According to r2SCAN, caesium magnesium phosphate(011) in Pnma has a surface formation energy of 0.69 J m⁻².

According to r2SCAN, hydrogen at an interstitial site in La4Pd3Cu in Pmm2 (remark: in a cell of 16 atoms) has an E_bind (single H interstitial) of 0.82 eV and a volume change on inserting one H atom of -0.3 Å3.